Calculated properties

At the transition-state theory on HSE06//r2SCAN+rVV10 level, a single Nb adatom on monolayer h-BN (remark: the same calculation in r2SCAN+rVV10 missed its lab check on barriers; the prefactor is assumed, and may be tenfold off) shows a k_hop per path along the easiest direction (T = 25 °C) of 4.4e+06 s⁻¹, a k_hop per path along the easiest direction (T = 100 °C) of 9.4e+07 s⁻¹, a k_hop per path along the easiest direction (T = 250 °C) of 3.4e+09 s⁻¹ and a k_hop per path along the easiest direction (T = 400 °C) of 2.6e+10 s⁻¹.
According to DFT-HSE06, a Si atom (bonded to 3 N at 1.76 to 1.85 Å and 1 Si at 2.58 Å; 1.7 Å from the defect's centre; 4.5 Å into the amorphous Si3N4 from the interface at the Ga face (0001) of GaN) at an N vacancy (charge -1; 3.4 Å into the amorphous Si3N4 from the interface at the Ga face (0001) of GaN) in a stack of Si3N4 on polar-face GaN (remark: one small model of the interface) has a Si IAO charge (ground state) of 0.88 e.
At the rev-vdW-DF2 level, the reaction CH2CH* → C2H2* + H* on Al/Rh-terminated RhAl(110) precovered with 15.8 Al per nm² (1.01 nm² cell) (remark: not checked against measurements; the surface itself rearranges) shows a ΔE of reaction with adsorbates at infinite separation of 0.24 eV.
At the r2SCAN+rVV10 level, a substrate-free ZrO2 film 6 cation layers thick, cut parallel to the (001) plane of the antipolar Pbca crystal (Y one cation layer below the outermost, 2 Y-for-Zr substitution and 1 missing O per 53 Å² cell, nothing adsorbed, axes of the 10.1 × 5.3 × 5.1 Å cell) (remark: not checked against measurements) shows an average bond-vector distortion on doping, cation layer 1 counted from the dopant side of 0.95 Å, an average bond-vector distortion on doping, cation layer 2 counted from the dopant side of 0.89 Å, an average bond-vector distortion on doping, cation layer 3 counted from the dopant side of 0.37 Å, an average bond-vector distortion on doping, cation layer 4 counted from the dopant side of 0.06 Å, an average bond-vector distortion on doping, cation layer 5 counted from the dopant side of 0.03 Å and an average bond-vector distortion on doping, cation layer 6 counted from the dopant side of 0.02 Å.
At the r2SCAN+rVV10 on rescaled r2SCAN geometries level, Ar bound to the Ti vacancy in pentatitanium trisilicide (P6_3/mcm) (minimum-energy site among the crystallographically distinct Ti positions) (remark: not checked against measurements; includes the vacancy's move to another kind of site) shows a log10 of the vacancy concentration per host atom required to trap 50% of the Ar at 100 °C of -13.1, a log10 of the vacancy concentration per host atom required to trap 50% of the Ar at 400 °C of -8.0 and a log10 of the vacancy concentration per host atom required to trap 50% of the Ar at 800 °C of -5.6.
According to r2SCAN+rVV10, a 6-atom Nb cluster on monolayer MoTe2 (lowest heaped or upright form) has a closest Nb···Nb contact within the cluster of 2.58 Å, a shortest bond length to surface Te of 2.72 Å, a Bader charge transfer from the cluster to the support (positive when the cluster loses electrons) of 1.45 e, a net spin magnetization of the cluster by Hirshfeld partitioning of 1.5 μB and an E_adh, frozen free-cluster reference (positive = bound) of 6.30 eV.
At the DFT-HSE06 level, N on O's site near the interface of Al2O3 on GaN(0001) (4.7 Å into the amorphous Al2O3 from interface 1, the Ga face, (0001), of GaN against Al2O3, at a site bonded to 3 Al) (remark: one site in one model; shallow levels aren't counted) shows a preferred charge state in the p-type limit (Fermi level at the GaN VBM) of 1 e and a stable defect charge state at E_F = E_C of GaN of -1 e.
According to PBEsol on r2SCAN geometries, Si replacing N in Ta4N3 (I4/mmm) (defect rock-salt structure with ordered vacancies, lowest of the crystallographically distinct sites) (remark: not checked against measurements) has a solution energy of Si relative to bulk Si and N2 of 5.66 eV.
At the DFT-r2SCAN level, polar orthorhombic (Pca21) ZrO2 with Mg on 6.25% of the cation sites and Nb on 12.5% of the cation sites (stress-free, one quasi-random Zr26Nb4Mg2O64 cell, lowest unconstrained path found for polarization reversal in 32 formula units) (remark: not checked against measurements) shows a polarization switching barrier of 26.1 meV per formula unit.
At the HSE06 on r2SCAN+rVV10 geometries level, zinc blende GaN with Fe on 4.17% of the cation sites (stress-free, one quasi-random Ga46Fe2N48 cell) (remark: this method missed its lab check) shows a computed band gap (counting any defect levels) of 2.93 eV.
At the ωB97M-V/SMD//B3LYP-D4 level, the fifth transition state in the aqueous cleavage of the Si-O bond of SiF3-OSiH3 (a cluster model of SiO2) by H3PO4 (4 further explicit waters, etchant at 1 mol/L, associative path; at this point: Si-O breaks) shows a WBI of the Si–O bond to the leaving group of 0.22, an IAO net charge q(Si) of the central atom of 1.96 e and an intrinsic atomic orbital (IAO) charge of the departing oxygen of -0.83 e.
At the r2SCAN+rVV10 level, a C atom (bonded to 3 H and N; 2.6 Å above the adsorbate-free surface's top heavy atom; one of 5 alike) of intact adsorbed HfCp(NMe2)3 on adsorbate-free β-Ga2O3(010) (coverage 0.73 × 10¹⁴ cm⁻²) (remark: the surface is metastable, as it has a lower form; partly dissociated, with a bond stretched by over 18%; a bond of the surface opens) shows a d_min(C–H) of 1.08 Å, a longest C–H bond of 1.09 Å and a bonded C–N distance of 1.49 Å.